First-principles data

decomposition of adsorbed Ti(HF)NF to adsorbed TiNF and adsorbed HF on N/Ti-terminated TiN(100) | harmonic transition-state theory on rev-vdW-DF2 (remark: this method missed its lab check on barriers; freeing the products takes more than this barrier; a reactant or product has no intact minimum) | 200 °C forward rate constant, log10(k/s⁻¹): 9.5 | 300 °C forward rate constant, log10(k/s⁻¹): 10.1 | 400 °C forward rate constant, log10(k/s⁻¹): 10.5
Rh(CH$_{2}$CHCH$_{2}$)(CO)$_{2}$* + O* → Rh(CO)$_{2}$* + CH$_{2}$CH(CH$_{2}$)O* on Rh(211) | harmonic transition-state theory on RPBE//rev-vdW-DF2 (remark: a lower path, on which other bonds change too, may exist) | lg(k$_{f}$/s⁻¹) at 200 °C, site-normalised, unit coverages: -16.3 | lg(k$_{f}$/s⁻¹) at 300 °C, site-normalised, unit coverages: -11.3 | lg(k$_{f}$/s⁻¹) at 400 °C, site-normalised, unit coverages: -7.8 | log10 of the reverse reaction rate per site in s⁻¹ at unit coverages and 300 °C: -0.8
reaction SiOCH(CH2N(CH3)2)(CH3)* → dmap* + Si* on Ni/Si-terminated NiSi(010) (axes b < a < c), dmap: 1-dimethylamino-2-propoxide | harmonic transition-state theory on r2SCAN+rVV10//rev-vdW-DF2 (remark: the same calculation in rev-vdW-DF2 missed its lab check on barriers) | 200 °C forward rate constant, log10(k/s⁻¹): 2.4 | 300 °C forward rate constant, log10(k/s⁻¹): 4.2 | 400 °C forward rate constant, log10(k/s⁻¹): 5.5 | log10 of the reverse reaction rate per site in s⁻¹ at unit coverages and 300 °C: 0.7
reaction SiBr* → Br* + Si* on Si/Ti-terminated C54-TiSi2(131) (axes a < b < c) | harmonic transition-state theory on RPBE//rev-vdW-DF2 | 200 °C forward rate constant, log10(k/s⁻¹): 11.4 | 300 °C forward rate constant, log10(k/s⁻¹): 11.6 | 400 °C forward rate constant, log10(k/s⁻¹): 11.8 | log10 of the reverse reaction rate per site in s⁻¹ at unit coverages and 300 °C: -1.3
the reaction CH3NH2* → CH3* + NH2* on Al-terminated Al3Ta(110) | harmonic transition-state theory on r2SCAN+rVV10//rev-vdW-DF2 (remark: the same calculation in rev-vdW-DF2 missed its lab check on barriers) | 200 °C forward rate constant, log10(k/s⁻¹): -4.2 | 300 °C forward rate constant, log10(k/s⁻¹): -1.0 | 400 °C forward rate constant, log10(k/s⁻¹): 1.4 | log10 of the reverse reaction rate per site in s⁻¹ at unit coverages and 300 °C: -9.7 | log10 of the reactive sticking probability at 300 °C: -7.7
the reaction Ni(tmeda)Cl2* + Al(C2H5)3* → Ni(tmeda)Cl* + Al(C2H5)3Cl* on Al/Ni-terminated NiAl(110), tmeda: tetramethylethylenediamine | harmonic transition-state theory on optB88-vdW//rev-vdW-DF2 (remark: the same calculation in rev-vdW-DF2 missed its lab check on barriers; only an estimate, as no saddle converged; further bonds break past the saddle) | lg(k$_{f}$/s⁻¹) at 200 °C, site-normalised, unit coverages: 8.0 | lg(k$_{f}$/s⁻¹) at 300 °C, site-normalised, unit coverages: 8.7 | lg(k$_{f}$/s⁻¹) at 400 °C, site-normalised, unit coverages: 9.2 | log10 of the reverse reaction rate per site in s⁻¹ at unit coverages and 300 °C: 1.8
the reaction cyclo[CCH2CH2CHCHCH2CH2CH]* + O* → cyclo[CCH2CH2CCHCH2CH2CH]* + OH* on Ir(211) | harmonic transition-state theory on optB88-vdW//rev-vdW-DF2 (remark: the same calculation in rev-vdW-DF2 missed its lab check on barriers) | lg(k$_{f}$/s⁻¹) at 200 °C, site-normalised, unit coverages: -3.9 | lg(k$_{f}$/s⁻¹) at 300 °C, site-normalised, unit coverages: -0.9 | lg(k$_{f}$/s⁻¹) at 400 °C, site-normalised, unit coverages: 1.2 | log10 of the reverse reaction rate per site in s⁻¹ at unit coverages and 300 °C: -1.4
breakdown of CH$_{3}$N(CH)CH$_{2}$ already adsorbed on copper (111) into CH$_{3}$NCH* and CH$_{2}$* | harmonic transition-state theory on rev-vdW-DF2 (remark: this method missed its lab check on barriers) | 200 °C forward rate constant, log10(k/s⁻¹): -0.2 | 300 °C forward rate constant, log10(k/s⁻¹): 2.1 | 400 °C forward rate constant, log10(k/s⁻¹): 3.8 | log10 of the reverse reaction rate per site in s⁻¹ at unit coverages and 300 °C: 4.9
dissociation of adsorbed CH$_{3}$N(C)CH$_{2}$CN(CH$_{3}$)CH$_{3}$ into adsorbed CH$_{3}$N(C)CH$_{2}$CN(CH$_{2}$)CH$_{3}$ and H on Ni(111) | harmonic transition-state theory on RPBE//rev-vdW-DF2 | 200 °C forward rate constant, log10(k/s⁻¹): 4.8 | 300 °C forward rate constant, log10(k/s⁻¹): 6.4 | 400 °C forward rate constant, log10(k/s⁻¹): 7.4 | log10 of the reverse reaction rate per site in s⁻¹ at unit coverages and 300 °C: 5.9
dissociation of adsorbed CH$_{2}$CHC into adsorbed CHCHC and H on Ru(10$\bar{1}$1) | harmonic transition-state theory on RPBE//rev-vdW-DF2 | 200 °C forward rate constant, log10(k/s⁻¹): 10.5 | 300 °C forward rate constant, log10(k/s⁻¹): 10.9 | 400 °C forward rate constant, log10(k/s⁻¹): 11.3 | log10 of the reverse reaction rate per site in s⁻¹ at unit coverages and 300 °C: 7.2
scission of chemisorbed CH$_{3}$CH$_{2}$CHC into adsorbed CH$_{3}$CHCHC and adsorbed H on CsCl-type RuSi(110) with Ru/Si termination | harmonic transition-state theory on optB88-vdW//rev-vdW-DF2 (remark: the same calculation in rev-vdW-DF2 missed its lab check on barriers) | 200 °C forward rate constant, log10(k/s⁻¹): -1.3 | 300 °C forward rate constant, log10(k/s⁻¹): 1.1 | 400 °C forward rate constant, log10(k/s⁻¹): 2.8 | log10 of the reverse reaction rate per site in s⁻¹ at unit coverages and 300 °C: 3.3
reaction Pt(cyclo[CH2CH2CHCHCH2CHCHCH])(CH3)2* → Pt(CH3)2* + cyclo[CH2CH2CHCHCH2CHCHCH]* on Si-terminated PtSi(011) (axes b < a < c) | harmonic transition-state theory on optB88-vdW//rev-vdW-DF2 (remark: the same calculation in rev-vdW-DF2 missed its lab check on barriers; the saddle is mainly another motion than the bond's breaking) | 200 °C forward rate constant, log10(k/s⁻¹): 3.6 | 300 °C forward rate constant, log10(k/s⁻¹): 5.3 | 400 °C forward rate constant, log10(k/s⁻¹): 6.5
CH$_{3}$C(CH$_{3}$)O* + O* → CH$_{3}$C(CH$_{2}$)O* + OH* on Mo(110) | harmonic transition-state theory on r2SCAN+rVV10//rev-vdW-DF2 (remark: the same calculation in rev-vdW-DF2 missed its lab check on barriers) | lg(k$_{f}$/s⁻¹) at 200 °C, site-normalised, unit coverages: -0.1 | lg(k$_{f}$/s⁻¹) at 300 °C, site-normalised, unit coverages: 2.1 | lg(k$_{f}$/s⁻¹) at 400 °C, site-normalised, unit coverages: 3.7 | log10 of the reverse reaction rate per site in s⁻¹ at unit coverages and 300 °C: 6.1
elementary step SiClF* + * → SiF* + Cl* on NbSi$_{2}$(10$\bar{1}$2) with Si termination | harmonic transition-state theory on rev-vdW-DF2 (remark: this method missed its lab check on barriers) | 200 °C forward rate constant, log10(k/s⁻¹): 10.3 | 300 °C forward rate constant, log10(k/s⁻¹): 10.6 | 400 °C forward rate constant, log10(k/s⁻¹): 10.9 | log10 of the reverse reaction rate per site in s⁻¹ at unit coverages and 300 °C: 4.3
surface dissociation Al(CH$_{2}$CHCH$_{2}$)(N(CH$_{3}$)$_{2}$)* → Al(CH$_{2}$CHCH$_{2}$)* + N(CH$_{3}$)$_{2}$* on RhAl(110) with Al/Rh termination | harmonic transition-state theory on r2SCAN+rVV10//rev-vdW-DF2 (remark: the same calculation in rev-vdW-DF2 missed its lab check on barriers) | 200 °C forward rate constant, log10(k/s⁻¹): 4.1 | 300 °C forward rate constant, log10(k/s⁻¹): 5.8 | 400 °C forward rate constant, log10(k/s⁻¹): 6.9 | log10 of the reverse reaction rate per site in s⁻¹ at unit coverages and 300 °C: 10.2
the reaction BHF* → BH* + F* on W(110) | harmonic transition-state theory on r2SCAN+rVV10//rev-vdW-DF2 (remark: the same calculation in rev-vdW-DF2 missed its lab check on barriers) | 200 °C forward rate constant, log10(k/s⁻¹): 0.6 | 300 °C forward rate constant, log10(k/s⁻¹): 2.6 | 400 °C forward rate constant, log10(k/s⁻¹): 4.0 | log10 of the reverse reaction rate per site in s⁻¹ at unit coverages and 300 °C: 3.1
the reaction Sc(C2H5)Br2* + H* → ScBr2* + C2H6* on Al/Sc-terminated Al3Sc(111) | harmonic transition-state theory on optB88-vdW//rev-vdW-DF2 (remark: the same calculation in rev-vdW-DF2 missed its lab check on barriers; the saddle is only one stage's, and another may be higher; DFT didn't follow the whole path) | lg(k$_{f}$/s⁻¹) at 200 °C, site-normalised, unit coverages: 5.0 | lg(k$_{f}$/s⁻¹) at 300 °C, site-normalised, unit coverages: 6.4 | lg(k$_{f}$/s⁻¹) at 400 °C, site-normalised, unit coverages: 7.5 | log10 of the reverse reaction rate per site in s⁻¹ at unit coverages and 300 °C: 7.0
elementary step cyclo[CH(SiCl)CHCHCHCH]* → c-C5H5* + SiCl* on the silicon-terminated tetragonal MoSi$_{2}$(112) surface | harmonic transition-state theory on RPBE//rev-vdW-DF2 (remark: the surface itself rearranges) | 200 °C forward rate constant, log10(k/s⁻¹): 6.2 | 300 °C forward rate constant, log10(k/s⁻¹): 7.6 | 400 °C forward rate constant, log10(k/s⁻¹): 8.5
elementary step AlH$_{3}$I* + * → AlH$_{2}$I* + H* on θ-CuAl$_{2}$(001) with Al termination | harmonic transition-state theory on RPBE//rev-vdW-DF2 | 200 °C forward rate constant, log10(k/s⁻¹): 9.0 | 300 °C forward rate constant, log10(k/s⁻¹): 9.8 | 400 °C forward rate constant, log10(k/s⁻¹): 10.4 | log10 of the reverse reaction rate per site in s⁻¹ at unit coverages and 300 °C: 11.5
surface dissociation step CH$_{4}$* + * → CH$_{3}$* + H* on Al/Co-terminated CoAl(110) | harmonic transition-state theory on r2SCAN+rVV10//rev-vdW-DF2 (remark: the same calculation in rev-vdW-DF2 missed its lab check on barriers; the slab's lower magnetic state isn't used) | 200 °C forward rate constant, log10(k/s⁻¹): 6.4 | 300 °C forward rate constant, log10(k/s⁻¹): 7.1 | 400 °C forward rate constant, log10(k/s⁻¹): 7.6 | log10 of the reverse reaction rate per site in s⁻¹ at unit coverages and 300 °C: 2.7 | log10 of the reactive sticking probability at 300 °C: -4.4
elementary step SiCl$_{2}$I$_{2}$* + * → SiCl$_{2}$I* + I* on CoSi$_{2}$(111) with Si termination | harmonic transition-state theory on r2SCAN+rVV10//rev-vdW-DF2 (remark: the same calculation in rev-vdW-DF2 missed its lab check on barriers) | 200 °C forward rate constant, log10(k/s⁻¹): 9.3 | 300 °C forward rate constant, log10(k/s⁻¹): 10.0 | 400 °C forward rate constant, log10(k/s⁻¹): 10.4 | log10 of the reverse reaction rate per site in s⁻¹ at unit coverages and 300 °C: -4.2 | log10 of the reactive sticking probability at 300 °C: -2.6